Calculated properties

| formula | space group | system | theory | avg. 1NN radial relaxation around the defect (+ outward, − inward) [Å] | largest atomic shift in the host crystal [Å] |
|---|---|---|---|---|---|
| InGa5P5As | P3m1 | neutral As-on-In antisite, 48-atom cell | DFT (PBE) | 0.009 | 0.126 |
| CHfN₂Ti₂ | P3m1 | neutral N vacancy (VN) (next to 3 Hf and 3 Ti), supercell of 24 atoms | DFT (PBEsol) | 0.058 | 0.088 |
| β-Ge3N4 | P63/m | neutral Ge vacancy, 28-atom cell | DFT (PBEsol) | 0.009 | 0.262 |
| YAl2N3 | Cmc21 | neutral N vacancy (3-fold site), 36-atom cell | DFT (PBEsol) | 0.004 | 0.081 |
| N₅NbTi₄ | R-3m | neutral Nb on the Ti site (NbTi) (site 2 of 2), supercell of 40 atoms | DFT (PBEsol) | 0.041 | 0.075 |
| ordered TiSi₀.₅Ge₀.₅ | Pmmm | neutral Si vacancy (VSi), supercell of 32 atoms | DFT (PBEsol) | -0.019 | 0.098 |
| Ga4Se3S | P3m1 | neutral S vacancy, 32-atom cell | PBE+D3(BJ) | -0.150 | 0.150 |
| ordered Hg₀.₈Zn₀.₂Se | Cm | neutral Se vacancy (VSe) (site 3 of 5), supercell of 30 atoms | DFT (PBEsol) | -0.198 | 1.927 |
| CHf₂N₃Ti₂ | R-3m | neutral N vacancy (VN) (next to 3 Hf and 3 Ti), supercell of 32 atoms | DFT (PBEsol) | 0.047 | 0.078 |
| SSeTi | P-3m1 | neutral Se vacancy (VSe), supercell of 24 atoms | PBE+D3(BJ) | 0.091 | 0.092 |
| BHfNTi | R3m | neutral Ti vacancy (VTi), supercell of 28 atoms | DFT (PBEsol) | -0.355 | 0.902 |
| Ga₃Mg | P6₃/mmc | neutral Mg on the Ga site (MgGa), supercell of 24 atoms | DFT (r2SCAN) | 0.025 | 0.136 |